Calculations on the etch step (*O)3Si(CH3) + H(g) → (*O)3Si(CH2•) + H2(g) (H• taking H) on single-silanol-terminated (101) surface of α-cristobalite SiO$_2$ with a hydroxyl density of 4.9 nm⁻² (cell area 1.63 nm²) with r2SCAN+rVV10 (remark: this method missed its lab check on barriers; semilocal DFT tends to lower or remove radicals' barriers) yield a barrier height ΔE‡ above the adsorbed pre-reaction complex of 0.29 eV, a transition-state energy minus the sum of the isolated reactant energies of 0.20 eV, an E(TS) − E(adsorbed products) of 0.37 eV and an overall activation energy (maximum energy rise from any state to any later state, desorption included) of 0.29 eV.
Calculations on the reaction GeH4(g) + H* → GeH3* + H2(g) (exchange with a surface group; the molecule's Ge atom gives one of its own H atoms to the leaving group, and takes the surface's) at a surface Si atom at a step's edge on H-covered Si(001)-2×1 with unrebonded SB steps (4.73 nm² cell) with ωB97M-V//r2SCAN+rVV10 with a CCSD(T) cluster correction (remark: not checked against measurements; the saddle covers only part of the step) yield a ΔE‡ (from the adsorbed state) of 2.22 eV, a ΔE‡ measured from the infinitely separated reactants of 1.96 eV, a reverse activation barrier measured from the adsorbed final state of 2.17 eV and an overall activation energy, largest rise from any state to a later one, with desorption included of 2.22 eV.